First-principles data

crystal; space group; system; functional; remark; average in-plane stress (tensile positive) [GPa]
TiMnFePt; F-43m; +2.25% biaxial strain in the (001) plane; r2SCAN; doubtful; 3.590